Within DFT (r2SCAN), crystalline MoAlC2 on amorphous HfO2 (remark: a learned potential made the glass; this method failed its lab check) is found to have an effective work function of the metal on the dielectric of 3.818 eV.
Ti3AlC (100) deposited on CsPbCl3 (100) was studied in r2SCAN+rVV10 (remark: this method failed a lab check: work of separation), where its interfacial work of separation equals 1.38 J m⁻².
Within r2SCAN with HSE06 band edges, VSi2 on Si(111), with segregated Mg (remark: this method failed its lab check) is found to have an n-SBH of 0.84 eV and a p-SBH of 0.28 eV.
a film of Co2AlSi2 (11-20) on RbN3 (001) was studied in r2SCAN+rVV10 with HSE06 band edges (remark: this method failed a lab check: a barrier's change between two metals on one substrate), where its n-SBH equals 2.90 eV and its p-SBH equals 2.66 eV.
SrS (100) deposited on hexagonal BN (0001) was studied in r2SCAN+rVV10 with HSE06 band edges, where its ΔE_v (SrS relative to BN) equals 1.72 eV and its ΔE_c (SrS relative to BN) equals -0.38 eV.
P4/nmm TaMoN(001) on F-43m ScNiSb(100) was studied in r2SCAN+rVV10 with HSE06 band edges (remark: this method failed a lab check: a barrier's change between two metals on one substrate), where its n-SBH equals 0.26 eV and its p-SBH equals 0.10 eV.
Within r2SCAN+rVV10, MoSTe on HfSeS (remark: unreliable, as it has next to no gap) is found to have an interlayer binding energy of 15.91 meV/Å^2, a d_int of 3.63 Å and an interface dipole energy of -0.20 eV.
Cu3Sn (100) deposited on tetragonal ZrO2 (100) was studied in r2SCAN+rVV10, where its smallest cross-interface atomic separation equals 2.14 Å and its interface dipole potential equals 1.06 eV.